{"compound": "amorphous B₀.₅Sc₀.₅O₁.₂₉N₀.₁₄ gate dielectric on 4H-SiC", "method": "r2SCAN with hybrid band edges", "remark": "a learned potential made the glass; this method failed a lab check: barrier for electrons", "electron tunneling barrier [eV]": 1.465}
{"compound": "Te₃SeO₈(001) (P-1)/InGaAs₂(100) (P-4m2) [zincblende (110)] interface", "method": "r2SCAN+rVV10 with HSE06 band edges", "VBO (Te₃SeO₈ − InGaAs₂) [eV]": -2.33, "CBO (Te₃SeO₈ − InGaAs₂) [eV]": 1.03}
{"compound": "Ti₂Se(010) (Pnnm) on tetrapalladium sulfide (100) (P-42₁c)", "method": "r2SCAN+rVV10", "work of separation [J m⁻²]": 3.47, "minimum interfacial distance [Å]": 2.33, "contact potential V_c [eV]": -1.17}
{"compound": "PtSeS on WTeSe", "method": "r2SCAN+rVV10", "interlayer binding energy [meV/Å²]": 16.24, "interlayer distance d [Å]": 3.392, "interface dipole (ID) [eV]": 0.128}
{"compound": "platinum/α-Ga₂O₃(0001) Schottky contact", "method": "r²SCAN", "energy per unit interface area [J m⁻²]": 1.71}
{"compound": "crystalline Mo₃NbN₄ electrode on amorphous zirconia, with 4.5 O/nm² at the interface", "method": "r²SCAN", "remark": "a learned potential made the glass; this method failed its lab check", "eWF [eV]": 4.727}
{"compound": "B_Si substitutional impurity at the NiSi(101)∥Si(111) interface", "system": "2D concentration of 1.95×10¹⁴ atoms per cm²", "method": "r²SCAN", "remark": "an idealized interface; this method failed its lab check", "E(Si site, interior of Si) − E(main interface site) [eV]": 0.69, "energy at the substitutional site in the sixth Si atomic layer relative to the main interface site [eV]": 0.59, "energy change on moving the impurity from the main interface site to a substitutional site in the third atomic layer of Si [eV]": 0.40, "energy at the substitutional site in the second Si atomic layer relative to the main interface site [eV]": 0.32, "total energy with the impurity replacing Si in the first atomic layer of Si minus that with it at the main interface site [eV]": 0.00, "relative energy when substituting for Si in the first NiSi atomic layer (main interface site = 0) [eV]": 0.19}
{"compound": "C2/m SrBi2O4(100) on R-3m NaInSe2(10-14)", "method": "r2SCAN+rVV10 with HSE06 band edges", "VBO (SrBi₂O₄ − NaInSe₂) [eV]": -0.68, "CBO (SrBi₂O₄ − NaInSe₂) [eV]": 1.07}
{"compound": "I41/amd HfSiO4(110) on Pm-3m RuAl(100)", "method": "r2SCAN+rVV10", "remark": "this method missed its lab check", "film's out-of-plane static permittivity": 11.4}
{"compound": "TiRu/beryllium telluride (110) Schottky contact", "method": "r²SCAN", "energy per unit interface area [J m⁻²]": 1.40}
{"compound": "lithium phosphide (10-11) (P6₃/mmc) on zinc oxide (10-10) (P6₃mc)", "method": "r2SCAN+rVV10", "work of separation [J m⁻²]": 1.53, "minimum interfacial distance [Å]": 1.86, "dipole-induced potential shift at the interface [eV]": -1.68}
{"compound": "Ta₂Co/gallium nitride (10-10) Schottky contact", "method": "r2SCAN with HSE06 band edges", "remark": "this method failed its lab check", "electron Schottky barrier [eV]": 0.65, "hole Schottky barrier [eV]": 2.50}
{"compound": "tungsten(110) coating on tugarinovite-structured molybdenum dioxide (100)", "method": "r2SCAN+rVV10", "equilibrium interfacial distance d_0 [Å]": 1.50}
{"compound": "F-43m CuBr(100) on P-4m2 Ga2AsP(001) [zincblende (100)], fit 4", "method": "HSE", "remark": "not checked against measurements", "VBO (CuBr − Ga₂AsP) [eV]": 0.35, "CBO (CuBr − Ga₂AsP) [eV]": 0.76}
{"compound": "amorphous Ti₀.₇Nb₀.₃O₁.₅₆N₀.₃₉ gate dielectric on gallium nitride", "method": "r2SCAN with hybrid band edges", "remark": "a learned potential made the glass; this method failed a lab check: barrier for electrons", "electron tunneling barrier [eV]": 0.273}
{"compound": "thallium(0001) coating on alumina(11−20) (corundum type)", "method": "r2SCAN+rVV10 with HSE06 band edges", "electron Schottky barrier [eV]": 2.53}